Simulation summary

a single O adatom on bare NiAl(110); r2SCAN+rVV10; distance to the nearest Al atom (at the easiest hop's saddle) 1.73 Å; height above the clean surface's outermost atom (at the easiest hop's saddle) 1.10 Å; Bader charge (at the easiest hop's saddle) -1.35 e; magnitude of its Hirshfeld spin moment (at the easiest hop's saddle) 0.00 μB
N vacancy near the interface of Si3N4 on the polar faces of GaN, 1.8 Å into the amorphous Si3N4 from interface 2, the N face, (000-1), of GaN against Si3N4, at a site bonded to 3 Si; r2SCAN meta-GGA (remark: one site in one model; the same calculation in HSE06 missed its lab check); transition level above valence band of GaN (+2/+1) 1.05 eV; transition level above valence band of GaN (+1/-1) 1.85 eV
reaction Rh(acac)(cod)* → Rh(acac)* + cod* on Rh(111) precovered with 5.1 H per nm², 1.57 nm² cell, acac: acetylacetonate, cod: 1,5-cyclooctadiene; harmonic transition-state theory on rev-vdW-DF2 (remark: this method missed its lab check on clean surfaces' barriers; only an estimate, as no saddle converged; may be too fast, as any rise to the separated fragments isn't counted); log10 of the forward rate constant in s⁻¹ (200 °C) -5.2; log10 of the forward rate constant in s⁻¹ (300 °C) -1.6; log10 of the forward rate constant in s⁻¹ (400 °C) 1.0
the reaction SiH3Cl* → SiH2Cl* + H* on Si-terminated CoSi2(111) precovered with 2.7 Me-amd per nm², 1.49 nm² cell, Me-amd: N,N'-dimethylacetamidinate; harmonic transition-state theory on rev-vdW-DF2 (remark: this method missed its lab check on clean surfaces' barriers; the layer rearranges into a lower form than its reference; the layer has a lower arrangement that the search missed; DFT didn't follow the whole path); log10 of the backward rate constant in s⁻¹ (300 °C, per site at unit coverages) 0.3